| Crystal | Symmetry | System | Theory | Remark | Result |
|---|---|---|---|---|---|
| CaLaMo2O8 | I-4, tetragonal | - | r2SCAN+U and HSE06 | - | vibrational frequency with the highest IR intensity 665 cm-1; maximum IR mode intensity 3212 km/mol; IR intensity summed over all modes 11332 km/mol; highest longitudinal-optic (LO) polar mode frequency 884 cm-1 |
| La3MnFeS7 | P63 | - | r2SCAN and HSE06 | - | highest longitudinal-optic (LO) polar mode frequency 394 cm-1 |
| Cr3O24P6Ti4 | P-1, triclinic | - | r2SCAN+U and HSE06 | - | vibrational frequency with the highest IR intensity 920 cm-1; maximum IR mode intensity 4871 km/mol; IR intensity summed over all modes 35579 km/mol; highest longitudinal-optic (LO) polar mode frequency 1262 cm-1 |
| La3S6Sc | Pnnm, orthorhombic | - | r²SCAN | - | vib. free energy (50 K) 34 meV per atom; vib. free energy (100 K) 31 meV per atom; vib. free energy (200 K) 14 meV per atom; vib. free energy (298 K) -14 meV per atom; vib. free energy (600 K) -141 meV per atom; vib. free energy (1000 K) -368 meV per atom |
| B4HoW | Pbam, orthorhombic | - | r²SCAN | without LO-TO splitting | maximum zone-center phonon frequency (no LO-TO splitting) 892 cm-1 |
| BaF6Zn | R-3m, rhombohedral | - | r²SCAN | has imaginary modes | wavenumber of the most imaginary phonon mode -46 cm-1 |
| As4Ba3Mg2 | C2/m, monoclinic | at 300 kelvin | r2SCAN+rVV10 | - | lattice thermal conductivity κ_L 2.3 W/mK; isotope-pure lattice thermal conductivity (LTC) 2.4 W/mK; lattice thermal conductivity κ_L for 100 nm grains 1.7 W/mK; lattice thermal diffusivity (D_lat) 1.7 mm²/s; constant-volume volumetric heat capacity ρc_v 1.35 MJ/(m³ K); heat-capacity-weighted relative anharmonic linewidth (% of phonon frequency) 1.5 |
| B6CaHfO18Sr6 | R-3, rhombohedral | mobile holes (h⁺) | HSE06 with spin–orbit coupling | The holes are so heavy that they may hop rather than move in bands, which the calculation assumes | peak τ-scaled power factor σS²/τ at 300 K 7.9 ×10¹⁰ W/(m K² s); peak τ-scaled power factor σS²/τ at 600 K 8.1 ×10¹⁰ W/(m K² s); peak τ-scaled power factor σS²/τ at 900 K 8.0 ×10¹⁰ W/(m K² s) |
| CuAu-ordered GaSb0.5As0.5 | P-4m2, tetragonal | XPS As 3d5/2 signal | HSE06 | - | binding energy with respect to the top of the valence band 40.38 eV |
| melilite-type Be2GeO7Sm2 | - | - | r²SCAN | - | C11 289 GPa; C12 123 GPa; C13 96.4 GPa; C33 270 GPa; C44 79.7 GPa; C66 97.9 GPa |
| AgGa5S4Se4 | P-42m, tetragonal | - | HSE06 with spin–orbit coupling | - | intrinsic S at T = 900 K (DOS scattering model) -800 μV/K |
| Ca2F6Zn | P2_1/c, monoclinic | mobile holes (h⁺) | HSE06 with spin–orbit coupling | The holes are so heavy that they may hop rather than move in bands, which the calculation assumes | thermoelectric power at 600 K and a carrier density of 1e+18 cm⁻³ 850 μV/K; thermoelectric power at 600 K and a carrier density of 1e+19 cm⁻³ 652 μV/K; thermoelectric power at 600 K and a carrier density of 1e+20 cm⁻³ 453 μV/K; thermoelectric power at 600 K and a carrier density of 1e+21 cm⁻³ 253 μV/K |